{"compound": "free-standing HfO2 slab (parent phase: polar orthorhombic Pca21, orientation: (011), cation layers: 8)", "system": "polar along c, 1 N_O (positive face) and 1 F_O (negative face) per 37 Å² surface cell", "method": "r²SCAN+rVV10", "remark": "not checked against measurements; rough, as the bare film leaves this phase", "energy change from the bare film (per pair of charges put on the faces, taking up HF and NH3 and giving off H2O, negative if favorable) [eV]": 1.560}